Simulation summary

A Cl atom (bonded to Sn; accepting an H bond from O; one of 2 alike) of intact adsorbed SnCl2 on α-cristobalite SiO2(101) with 4.9 Q³ silanols/nm² (adsorbate coverage of 0.61 per nm²) was studied in PBEsol ΔSCF on r2SCAN+rVV10 geometries (remark: not checked against measurements), where its E_B(Cl 2p3/2) − E_B(Cl 2p3/2, Cl bonded to Sn in SnCl2 gas) equals -0.82 eV.
A Cl atom (bonded to Cl, and to N and Hf of the surface) of intact adsorbed Cl2 on aminated monoclinic HfO2(001) with 3.8 × 10¹⁴ cm⁻² bridging NH2 and 3.8 × 10¹⁴ cm⁻² bridging OH (adsorbate coverage of 0.95 per nm²) was studied in PBEsol ΔSCF on r2SCAN+rVV10 geometries (remark: not checked against measurements; the surface is metastable, as it has a lower form; at best metastable, as a reacted form is lower; a bond of the surface opens; less sure, as electrons probably drifted into a level that the hole pulls down), where its ΔBE(Cl 2p3/2) vs. Cl bonded to Cl in Cl2(g) equals -3.61 eV.
A Cl atom (bonded to W, and to 2 Rh of the surface; one of 2 alike) of intact adsorbed WCl6 on bare Rh(111) surface (adsorbate coverage of 1.01 per nm²) was studied in r2SCAN ΔSCF on r2SCAN+rVV10 geometries (remark: not checked against measurements; at best metastable, as a reacted form is lower), where its BE(Cl 2p3/2) + Φ(adsorbate-free surface) − BE(Cl 2p3/2, Cl bonded to W in WCl6 gas) equals -1.54 eV, its Cl 2p3/2 BE shift, initial-state part (adsorbate-free surface WF added, reference: Cl bonded to W in gas-phase WCl6) equals 0.99 eV and its Cl 2p3/2 BE shift due to final-state effects, referenced to Cl bound to W in WCl6 vapor (WF of the adsorbate-free surface added to the BE) equals -2.53 eV.